We ran r2SCAN molecular dynamics on the recoil ejection of SiHO from the surface of Si0.5Ge0.5(100)-(2×1) with one H per dimer atom plus 0.8 additional O per nm² (kick along the outward normal to the group SiHO as a whole with ligands that it shared with its neighbours, which has 1 Si-Si, 1 Si-Ge and 1 O-Si bonds to the surface and whose Si lies 1.38 Å below the highest atom, 1.22 nm² cell at 0 K, one trajectory after a recoil of 10.59 eV) and found that its net restoring force F acting on the recoiling SiHO at 8.12 fs is 5.23 eV/Å, its net restoring force F acting on the recoiling SiHO at 17.01 fs is 5.15 eV/Å, its net restoring force F acting on the recoiling SiHO at 27.51 fs is 2.96 eV/Å, its net restoring force F acting on the recoiling SiHO at 41.01 fs is 1.38 eV/Å, its net restoring force F acting on the recoiling SiHO at 54.51 fs is 1.40 eV/Å and its net restoring force F acting on the recoiling SiHO at 71.01 fs is 1.24 eV/Å.